Computed values

With DFT (r2SCAN), we obtain for ZnHgCdS3 in P3m1, #156 (remark: without LO-TO splitting) a highest Γ-point phonon frequency of 326 1/cm. With DFT (r2SCAN), we obtain for Ag3Zn8 in C2/m (remark: without LO-TO splitting) a highest Γ-point phonon frequency of 179 1/cm. With PBEsol+D3(BJ), we obtain for orthorhombic mercuric oxide (-1.5% uniaxial strain parallel to [100]) (remark: doubtful: it relaxed to a cell whose proportions differ from the given one's by over 8%; without LO-TO splitting) a highest Γ-point phonon frequency of 459 1/cm. Calculations on Rb2PbBr2I2 in I4/mmm with DFT (PBEsol) (remark: without LO-TO splitting) yield a highest Γ-point phonon frequency of 123 1/cm.